First-principles data

According to r2SCAN+rVV10, ZnPS3 on GaSe has a binding energy of 13.0 meV/Å², a spacing of 3.57 Å and an interface dipole of 0.0347 eV. According to r2SCAN+rVV10, 1L-MoSeTe/1L-WSe₂ has a binding energy of 17.4 meV/Å², a spacing of 3.76 Å and an interface dipole of -0.0487 eV.